Computed values

Q: What does B3LYP-D4/C-PCM with 12 explicit outer waters give for the [Ru(C₆H₄NO₂)(H₂O)₄]2+ cation in aqueous media (octahedral, doublet, ligand bound by 1 carboxyl O and 1 ring N; ligand, in any protonation state: picolinate)?
A: The average distance from ruthenium to the coordinated carboxyl oxygen is 2.014 Å, the mean Ru–N_ring bond distance is 2.039 Å, the average Ru–O_w bond distance is 2.064 Å, the no. of H-bonds donated to outer H₂O is 8 and the number of H-bonds accepted from outer-shell waters is 3.